InGaZnO4 in P2/m, substitutional iridium impurity at the gallium site, no cation disorder, net spin moment per supercell 0 μB in charge state +2 and 1 μB in charge state +1 by HISS (remark: such values missed their lab check) → emission width at 0 K (electron capture at charge +2) 0.57 eV